Calculated properties

intermetallic NbNi2 (P6/mmm, #191), P = 12 GPa by DFT (r2SCAN) (remark: without LO-TO splitting) → maximum zone-center phonon frequency (no LO-TO splitting) 297 cm^-1
In2Ca2I5Cl (Amm2, #38) by DFT (r2SCAN) (remark: doubtful) → conduction-band effective mass 1.60 m0
Ge2Bi2Te5 (R3m, #160) by rev-vdW-DF2 → wavenumber of the lowest-lying optical phonon at the Brillouin zone centre (negative if imaginary) 24.09 cm^-1
CuPtSb (copper platinum antimonide) (F-43m, #216) by DFT (PBEsol) → compression modulus 136 GPa
intermetallic Mg2HfZr3In6 (I4mm, #107), P = 3 GPa by DFT (r2SCAN) → average volume per atom 21.2 Å³ per atom
MgBaPO4F (C2/c, #15) by SevenNet-0+D3(BJ) (machine-learned potential) → Hill-averaged shear modulus GH 28.04 GPa, Young's modulus (Voigt–Reuss–Hill average) 76.05 GPa, Poisson's ratio (Voigt–Reuss–Hill average) 0.356, polycrystalline longitudinal sound velocity 5.441 km s⁻¹, shear sound speed (polycrystalline) 2.572 km s⁻¹, elastic-constant Debye temperature TD 361.9 K
MgCd2S3 (magnesium cadmium sulfide) (P3m1, #156) by PET-OMAD-S (machine-learned potential) → average volume per atom 24.0 Å³ per atom
Sr4GeS5 (I4, #79) by optB88-vdW → wavenumber of the lowest-lying optical phonon at the Brillouin zone centre (negative if imaginary) 58.95 cm^-1